DFT results

Formula	Space group	Functional	Result
ZrPtSi3	P2/m	r²SCAN	field gradient Vzz (Pt) -11.0 ×10²¹ V/m²; field gradient's asymmetry (Pt) 0.85
SrIr₃B₂	P6/mmm, no. 191	r²SCAN	field gradient Vzz (Ir) 8.26 ×10²¹ V/m²; field gradient's asymmetry (Ir) 0.34
SrFeOsO₆	P312, no. 149	r2SCAN+U	field gradient Vzz (Os) -17.4 ×10²¹ V/m²; field gradient's asymmetry (Os) 0.00; quadrupole coupling size (Os) 362 MHz; highest NQR line (Os) 181 MHz
CaScPt₂	P4/mmm, no. 123	r²SCAN	field gradient Vzz (Pt) -1.97 ×10²¹ V/m²; field gradient's asymmetry (Pt) 0.00
K5AuSb2	R-3m	r2SCAN+rVV10	field gradient Vzz (Au) -51.3 ×10²¹ V/m²; field gradient's asymmetry (Au) 0.00; quadrupole coupling size (Au) 679 MHz; highest NQR line (Au) 339 MHz
Cu₂HgSnTe₄	I4̄2m, no. 121	r2SCAN+rVV10	field gradient Vzz (Hg) -1.77 ×10²¹ V/m²; field gradient's asymmetry (Hg) 0.00
La2Rh3AuAs4	P-4m2	r²SCAN	field gradient Vzz (Au) -2.91 ×10²¹ V/m²; field gradient's asymmetry (Au) 0.00
Rh₄IrPt₃	C2/m, no. 12	r²SCAN	field gradient Vzz (Ir) -1.28 ×10²¹ V/m²; field gradient's asymmetry (Ir) 0.86; quadrupole coupling size (Ir) 25.2 MHz; highest NQR line (Ir) 14.1 MHz
CaPdAuGe	P4/nmm	r²SCAN	field gradient Vzz (Au) -12.9 ×10²¹ V/m²; field gradient's asymmetry (Au) 0.00; quadrupole coupling size (Au) 170 MHz; highest NQR line (Au) 85.0 MHz
Sr₂Ir₂Al	C2/c, no. 15	r²SCAN	field gradient Vzz (Ir) -29.9 ×10²¹ V/m²; field gradient's asymmetry (Ir) 0.26
AuSi₂As₄	I4̄2m, no. 121	r²SCAN	field gradient Vzz (Au) -2.87 ×10²¹ V/m²; field gradient's asymmetry (Au) 0.00; quadrupole coupling size (Au) 37.9 MHz; highest NQR line (Au) 19.0 MHz; field gradient Vzz (Si) 0.14 ×10²¹ V/m²
Zr₃RhPt₂Al₃	P6̄2m, no. 189	r²SCAN	field gradient Vzz (Pt) 35.1 ×10²¹ V/m²; field gradient's asymmetry (Pt) 0.00; field gradient's asymmetry (Al) 0.26; quadrupole coupling size (Al) 0.188 MHz; highest NQR line (Al) 0.056 MHz
PdIrVS₄	Imma, no. 74	r²SCAN	field gradient Vzz (Ir) -6.45 ×10²¹ V/m²; field gradient's asymmetry (Ir) 0.10; quadrupole coupling size (Ir) 127 MHz; highest NQR line (Ir) 63.7 MHz
RbKAuSb	Ama2, no. 40	r2SCAN+rVV10	field gradient Vzz (Au) -49.1 ×10²¹ V/m²; field gradient's asymmetry (Au) 0.01; quadrupole coupling size (Au) 649 MHz; highest NQR line (Au) 324 MHz
TiNb2Ir	P42/mmc	r²SCAN	field gradient Vzz (Ir) -6.68 ×10²¹ V/m²; field gradient's asymmetry (Ir) 0.39; quadrupole coupling size (Ir) 132 MHz; highest NQR line (Ir) 67.5 MHz
La2Rh3PtGe4	P-4m2	r²SCAN	field gradient Vzz (Pt) 1.06 ×10²¹ V/m²; field gradient's asymmetry (Pt) 0.00
Ni₂RhPt	I4̄m2, no. 119	r²SCAN	field gradient Vzz (Pt) -4.45 ×10²¹ V/m²; field gradient's asymmetry (Pt) 0.00
RhIr	I4₁/amd, no. 141	r²SCAN	field gradient Vzz (Rh) 0.06 ×10²¹ V/m²; field gradient Vzz (Ir) -1.39 ×10²¹ V/m²; field gradient's asymmetry (Ir) 0.00; quadrupole coupling size (Ir) 27.4 MHz; highest NQR line (Ir) 13.7 MHz
Y₆Au₂Se₃S	C2/m, no. 12	r²SCAN	field gradient Vzz (Au) -25.8 ×10²¹ V/m²; field gradient's asymmetry (Au) 0.66; quadrupole coupling size (Au) 342 MHz; highest NQR line (Au) 183 MHz
Y₃Pd₇Au₂	R3̄m, no. 166	r²SCAN	field gradient Vzz (Au) -23.8 ×10²¹ V/m²; field gradient's asymmetry (Au) 0.00; quadrupole coupling size (Au) 314 MHz; highest NQR line (Au) 157 MHz
BaAuBi	I4₁md, no. 109	r2SCAN+rVV10	field gradient Vzz (Au) 38.8 ×10²¹ V/m²; field gradient's asymmetry (Au) 0.00
Y2Cu3Au	Imm2	r²SCAN	field gradient Vzz (Au) -30.1 ×10²¹ V/m²; field gradient's asymmetry (Au) 0.81; quadrupole coupling size (Au) 398 MHz; highest NQR line (Au) 220 MHz
FePdIrO₆	P3̄1c, no. 163	r2SCAN+U	field gradient Vzz (Ir) 11.5 ×10²¹ V/m²; field gradient's asymmetry (Ir) 0.00; quadrupole coupling size (Ir) 226 MHz; highest NQR line (Ir) 113 MHz
Ca₃IrSn₃	C2/m, no. 12	r²SCAN	field gradient Vzz (Ir) 15.3 ×10²¹ V/m²; field gradient's asymmetry (Ir) 0.54; quadrupole coupling size (Ir) 301 MHz; highest NQR line (Ir) 158 MHz
RhPtGa2	P4/mmm	r²SCAN	field gradient Vzz (Pt) 15.8 ×10²¹ V/m²; field gradient's asymmetry (Pt) 0.00
Y₃Pt₂Au	Cmmm, no. 65	r²SCAN	field gradient Vzz (Au) -3.50 ×10²¹ V/m²; field gradient's asymmetry (Au) 0.77; quadrupole coupling size (Au) 46.3 MHz; highest NQR line (Au) 25.3 MHz
LaRhIr₂	R3̄m, no. 166	r²SCAN	field gradient Vzz (Ir) -18.7 ×10²¹ V/m²; field gradient's asymmetry (Ir) 0.19; quadrupole coupling size (Ir) 369 MHz; highest NQR line (Ir) 185 MHz
Ti₂PdPtCu₂In₂	P4̄m2, no. 115	r²SCAN	field gradient Vzz (Pt) -0.94 ×10²¹ V/m²; field gradient's asymmetry (Pt) 0.00; field gradient's asymmetry (In) 0.26
WFe₄Pt₅	P4/mmm, no. 123	r²SCAN	field gradient Vzz (W) 4.24 ×10²¹ V/m²
Sc₂Rh₄Ir₂C	I4/mmm, no. 139	r²SCAN	field gradient Vzz (Rh) 1.87 ×10²¹ V/m²; field gradient's asymmetry (Rh) 0.53
Sc₄RuPt₂	R3̄m, no. 166	r²SCAN	field gradient Vzz (Pt) -4.67 ×10²¹ V/m²; field gradient's asymmetry (Pt) 0.00
V₃Rh₃Pt₂	Immm, no. 71	r²SCAN	field gradient Vzz (Pt) 4.24 ×10²¹ V/m²; field gradient's asymmetry (Pt) 0.78